r2SCAN+U+rVV10 predicts that K₂NiBr₆ (space group Fm3̄m) has a saturation magnetization of 0.002 T and a degree of spin polarisation at the Fermi energy of 57 %.
r²SCAN gives CeScSe₃ (space group Cmcm) a saturation magnetization of 0.093 T.
r2SCAN+rVV10 gives Cs2TlRuCl6 (space group Fm-3m) a saturation magnetization of 0.039 T.
r²SCAN predicts that Hf₆CrSb₂ (space group P6̄2m) has a saturation magnetization of 0.16 T and a degree of spin polarisation at the Fermi energy of 21 %.